Simulation summary

With r2SCAN+rVV10, we obtain for the (2-1-13) surface of GaAl5P6 (space group P31m) a surface energy per unit area of 1.37 J/m2.
Calculations on the (001) surface of WO3 (space group Pbcm) with r2SCAN meta-GGA yield a surface energy per unit area of 1.98 J/m2.
With r2SCAN meta-GGA, we obtain for the (010) surface of MgHf2N3 (space group Pnma) a surface energy per unit area of 1.53 J/m2.
Calculations on the (21-31) surface of Sc2Fe3Co (space group R-3m) with r2SCAN meta-GGA yield a surface energy per unit area of 2.25 J/m2.
With r2SCAN meta-GGA, we obtain for a (101) slab of orthorhombic CoNbP (space group Pnma) a surface energy per unit area of 2.47 J/m2.
With r2SCAN meta-GGA, we obtain for a (201) slab of monoclinic CoMnNi3Pt4 (space group Cm) a surface energy per unit area of 1.70 J/m2.
With r2SCAN meta-GGA, we obtain for a (100) slab of orthorhombic GeHfIr (space group Pnma) a surface energy per unit area of 1.99 J/m2.
With r2SCAN meta-GGA, we obtain for a (001) slab of tetragonal Cd3O5Si (space group P4/nmm) a surface energy per unit area of 1.19 J/m2.
With r2SCAN meta-GGA, we obtain for a (001) slab of orthorhombic Ni5Te3 (space group Pmmn) (spin polarisation off) a surface energy per unit area of 0.41 J/m2.
Calculations on a (121) slab of monoclinic Ca2N4SnZr (space group P2/c) with r2SCAN+D3 yield a surface energy per unit area of 1.22 J/m2.
With r2SCAN meta-GGA, we obtain for a (105) slab of tetragonal CaO8Sr3 (space group I4/mcm) a surface energy per unit area of 1.11 J/m2.
With r2SCAN+rVV10, we obtain for a (100) slab of orthorhombic Li3NbSe4 (space group Pna21) a surface energy per unit area of 0.31 J/m2.
With r2SCAN+rVV10, we obtain for a (11-1) slab of monoclinic Ag12As3Se16Tc (space group Cm) (remark: perhaps lowered by a distortion) a surface energy per unit area of 0.41 J/m2.
With r2SCAN+U+rVV10, we obtain for a (01-1) slab of triclinic N8Ni4O23 (space group P1) a surface energy per unit area of 0.37 J/m2.
Calculations on the (13-1) surface of Mg2Au3TaO6 (space group C2/m) with r2SCAN meta-GGA yield a surface energy per unit area of 0.92 J/m2.
With r2SCAN meta-GGA, we obtain for the (11-1) surface of Ga2Ti2O7 (space group C2/c) (remark: perhaps lowered by a distortion) a surface energy per unit area of 0.80 J/m2.